Simulation summary

elementary step HfHNCl* → HfNCl* + H* at the Hf/N-terminated (100) surface of HfN by rev-vdW-DF2 (remark: the program warned about an electronic state) → Hf-H bond length in the transition state (breaking bond) 3.39 Å, imaginary frequency of the transition state (magnitude, rigid slab) 378 cm-1, net Bader charge on the adsorbate in the activated complex -1.32 e, ΔE_ZPE‡ for the forward reaction -0.07 eV